{"formula": "TaGe", "sg": "#198", "case": "Sn_Ge, 1 out of 16", "xc": "rev-vdW-DF2", "remark": "doubtful: it includes the strain energy of another functional's geometry", "ΔE_sub [eV]": 1.23}
{"formula": "Cd₃Zn₂S₅", "sg": "#44", "case": "(100) slab, film thickness 4.0 Å", "xc": "HSE12s", "calculated VBM–CBM gap [eV]": 3.40}
{"formula": "NiCu3Al", "sg": "R3m", "case": "(11-20) surface, 9.1 Å film", "xc": "GGA-PBEsol", "surface energy per unit area [J/m²]": 1.66}
{"formula": "CuNb₂O₆", "case": "(100)-cut slab, thickness ≈ 11 Å, indices referred to the ordered cell", "xc": "HSE", "remark": "not the ground state", "largest on-site spin moment [μ_B]": 0.762}
{"formula": "CaY₂Au₃", "sg": "#123", "xc": "TM", "density of states within about 0.2 eV of the Fermi energy [states/eV per atom]": 0.678}
{"formula": "InGaAl2Sb4", "sg": "Amm2", "case": "neutral Cu interstitial, 32-atom cell, from the pure elements", "xc": "r2SCAN+D4", "formation enthalpy [eV]": 1.77}
{"formula": "OsCd₂C₆N₆", "sg": "#162", "case": "V_Cd⁰, 30-atom host supercell, chemical potentials taken from the elemental phases", "xc": "MS2", "remark": "doubtful: it includes the strain energy of another functional's geometry", "formation enthalpy [eV]": 5.07}
{"formula": "FrZnAs", "sg": "#187", "case": "(11-20) slab, film thickness 10.6 Å", "xc": "HSE", "electron affinity (EA) [eV]": 2.14}
{"formula": "beta-SrHN", "xc": "GGA-PBEsol", "formation energy per atom [eV/atom]": -0.77}
{"formula": "AgInSn", "sg": "#10", "case": "V_In⁰, 24-atom host supercell, chemical potentials taken from the elemental phases", "xc": "GGA-PBEsol", "formation enthalpy [eV]": 0.67}
{"formula": "SrPtAuSn2", "case": "(100) film, about 9 Å thick (on the ordered crystal's own axes), with Pb for the outermost Sn", "xc": "HSE", "E_vac − EF [eV]": 3.86}
{"formula": "MgScZr", "case": "(100)-cut slab, ~8 Å thick, outermost Mg replaced by Li", "xc": "GGA-PBEsol", "mean nearest-neighbour distance [Å]": 3.032, "vertical distance between the top and bottom atoms [Å]": 6.872, "nearest-neighbor distance between a substituted site and the rest of the film [Å]": 3.220}
{"formula": "Hg₃Se₂Te", "sg": "#25", "case": "V_Se⁰ (site 2 of 3), 24-atom host supercell, chemical potentials taken from the elemental phases", "xc": "HSE", "remark": "doubtful: it includes the strain energy of another functional's geometry", "formation enthalpy [eV]": 1.45}
{"formula": "La2Ir2Pt4Zn", "sg": "C2/m", "xc": "PET-OMAD-S (machine-learned potential)", "formation energy per atom [eV/atom]": -0.59}
{"formula": "rhombohedral perovskite KNbO₃", "case": "Pb_Nb, 1 out of 7", "xc": "AM05", "remark": "doubtful: it includes the strain energy of another functional's geometry", "ΔE_sub [eV]": 8.52}
{"formula": "Hf3C2Si", "sg": "P63/mmc", "case": "neutral Hf vacancy (6-fold site), 36-atom cell", "xc": "HSE", "density of states within about 0.4 eV of the Fermi energy [states/eV per atom]": 0.210}
{"formula": "Ti₃Rh₂Cu₂Al", "sg": "#25", "xc": "GGA-PBEsol", "density of states within about 0.4 eV of the Fermi energy [states/eV per atom]": 0.891}
{"formula": "Zr₄N₃O", "sg": "#65", "xc": "GGA-PBEsol", "density of states within about 0.4 eV of the Fermi energy [states/eV per atom]": 0.345, "Voigt–Reuss–Hill shear modulus [GPa]": 134.8, "polycrystalline Young's modulus (Hill) [GPa]": 342.3, "largest normal-mode wavenumber at the simulation cell's Brillouin-zone center [cm⁻¹]": 609.2, "Hill-averaged Poisson ratio": 0.270, "longitudinal wave velocity of the polycrystalline aggregate [km/s]": 7.585}
{"formula": "SrCaAu2Zn2", "sg": "P-3m1", "case": "(11-20) surface, 6.8 Å film", "xc": "HSE12s", "remark": "doubtful: it includes the strain energy of another functional's geometry", "surface energy per unit area [J/m²]": 0.83}
{"formula": "Fe2Pd9Bi", "sg": "P4/mmm", "case": "Pt substituting for Pd (site 2 of 4), 1 in 18", "xc": "GGA-PBEsol", "a [Å]": 3.919, "lattice parameter c [Å]": 11.70, "average of the 12 shortest interatomic distances from the doping site [Å]": 2.722, "lattice volume change on a per-atom basis [%]": 0.094}
{"formula": "Na2ZrTeO6", "sg": "R-3", "case": "(11-20) surface, 8.3 Å film", "xc": "HSE", "surface energy per unit area [J/m²]": 1.38}
{"formula": "La₂IrPd", "sg": "#123", "xc": "BLYP", "remark": "doubtful: it includes the strain energy of another functional's geometry", "formation energy per atom [eV/atom]": -0.83}
{"formula": "TiWMo₂Si₈", "sg": "#123", "case": "V_W⁰, 48 atoms per supercell", "xc": "r²SCAN", "mean radial displacement of the defect's first coordination shell (positive outward) [Å]": -0.041, "maximum atomic displacement in the host lattice [Å]": 0.056}
{"formula": "BaInGa₂Ge", "sg": "#5", "xc": "MACE-MPA-0 (machine-learned potential)", "remark": "doubtful: it relaxed to a cell whose proportions differ from the given one's by over 8%", "min. optical phonon freq. at Γ (imag. as negative) [cm⁻¹]": 46.15}